With r²SCAN+rVV10, we obtain for tetragonal P42/nmc HfO2 with Cr substituting 12.5% of the cation sites and charge-compensating vacancies on 3.12% of the O sites (stress-free, one quasi-random Hf28Cr4O62 cell) (remark: the tetragonal cell is distorted, and is tetragonal only on average) an effective coordination number of Cr of 5.2, an average bond length of Cr of 1.981 angstrom, an effective coordination number of Hf of 6.5, an average bond length of Hf of 2.124 angstrom, an effective coordination number of O of 3.3 and an average bond length of O of 2.109 angstrom. With r²SCAN+rVV10, we obtain for Cr-doped m-Hf0.5Zr0.5O2 (P21/c), 18.8 cat% Cr, with 4.69% compensating O vacancies (stress-free, one quasi-random Hf13Zr13Cr6O61 cell) (remark: the atoms moved further after the cell was relaxed, which leaves some stress) an effective coordination number of Cr of 5.3, an average bond length of Cr of 1.995 angstrom, an effective coordination number of Hf of 6.5, an average bond length of Hf of 2.116 angstrom, an effective coordination number of Zr of 6.5 and an average bond length of Zr of 2.129 angstrom. Calculations on Cr-doped m-ZrO2 (P21/c), 18.8 cat% Cr, with 4.69% compensating O vacancies (stress-free, one quasi-random Zr26Cr6O61 cell) with r²SCAN+rVV10 yield an effective coordination number of Cr of 5.2, an average bond length of Cr of 1.989 angstrom, an effective coordination number of Zr of 6.5, an average bond length of Zr of 2.129 angstrom, an effective coordination number of O of 3.3 and an average bond length of O of 2.102 angstrom. With r²SCAN+rVV10, we obtain for tetragonal P42/nmc HfO2 with Cr substituting 6.25% of the cation sites and charge-compensating vacancies on 1.56% of the O sites (stress-free, one quasi-random Hf30Cr2O63 cell) (remark: the tetragonal cell is distorted, and is tetragonal only on average) an effective coordination number of Cr of 5.4, an average bond length of Cr of 1.966 angstrom, an effective coordination number of Hf of 6.4, an average bond length of Hf of 2.120 angstrom, an effective coordination number of O of 3.2 and an average bond length of O of 2.110 angstrom.